First-principles data

Calculations on cubic Sr2GePtO6 in Fm-3m with EV93 yield a reflectance (589 nm) of 19.93 %, a RI at 589 nm of 2.570, a k (589 nm) of 0.306, a RI at 193 nm of 1.691 and a k (193 nm) of 0.696.
Calculations on cubic perovskite barium bismuthate (at a pressure of 2 GPa) with LDA yield a reflectance (589 nm) of 7.388 %, a RI at 589 nm of 1.716, a k (589 nm) of 0.188, a RI at 193 nm of 2.321 and a k (193 nm) of 1.382.
Calculations on cubic AlBiH6 in Fm-3m with PBEsol yield a reflectance (589 nm) of 45.38 %, a k (589 nm) of 2.458 and a RI at 193 nm of 0.817.
With r²SCAN, we obtain for tetragonal Si5C3 in P-4m2 a reflectance (589 nm) of 23.25 %, a RI at 589 nm of 2.547, a k (589 nm) of 0.832, a RI at 193 nm of 1.608 and a k (193 nm) of 2.672.
With PBEsol, we obtain for Y2Pt4ZnPb3 in P-4m2 a reflectance (589 nm) of 58.41 %, a RI at 589 nm of 2.836, a k (589 nm) of 3.544, a RI at 193 nm of 1.391 and a k (193 nm) of 2.099.
Calculations on 1T-silicon ditelluride with rev-vdW-DF2 yield a reflectance (589 nm) of 33.51 %, a RI at 589 nm of 2.848, a k (589 nm) of 1.526, a RI at 193 nm of 1.349 and a k (193 nm) of 2.241.
With r²SCAN, we obtain for tetragonal In2PdF5 in P4/mmm (under biaxial strain of -1% in the (001) plane) (remark: doubtful: the k-mesh, or the interpolation on it, may be too coarse) a reflectance (589 nm) of 3.642 %, a RI at 589 nm of 1.467 and a k (589 nm) of 0.060.
With rMGGAC, we obtain for SrPbPI in Pmm2 a reflectance (589 nm) of 21.16 %, a RI at 589 nm of 2.616, a k (589 nm) of 0.444, a RI at 193 nm of 1.381 and a k (193 nm) of 1.205.
Calculations on hexagonal CoMn5 in P-62m with r²SCAN yield a reflectance (589 nm) of 71.43 % and a RI at 589 nm of 4.988.
Calculations on monoclinic ordered Sn0.75Ge0.25Te in P2/c (+1.5% [001] uniaxial strain) with PBEsol yield a reflectance (589 nm) of 76.86 %, a RI at 589 nm of 2.822, a k (589 nm) of 5.845, a RI at 193 nm of 1.427 and a k (193 nm) of 2.109.
Calculations on monoclinic InB3NP3 in Pm (at a pressure of 12 GPa) with PBEsol yield a reflectance (589 nm) of 48.52 %, a RI at 193 nm of 1.786 and a k (193 nm) of 2.483.
Calculations on beta-Cu3Ti with PBEsol yield a reflectance (589 nm) of 52.37 %, a RI at 589 nm of 3.098, a k (589 nm) of 3.037, a RI at 193 nm of 1.533 and a k (193 nm) of 1.877.